Computed values

* PbSrZrSnO6 in P4/mmm: vdW-DF-C09 formation enthalpy -2.58 eV per atom
* scandium bismuth oxide (ScBiO3) in R3c: GGA-PBE formation enthalpy -2.34 eV per atom
* lithium lanthanum tungsten sulfide (LiLaW2S8) in I-4: RPBE (remark: doubtful: it includes the strain energy of another functional's geometry) formation enthalpy -0.80 eV per atom
* hafnium niobium carbide (Hf3Nb2C5) in R-3m: LDA formation enthalpy -0.89 eV per atom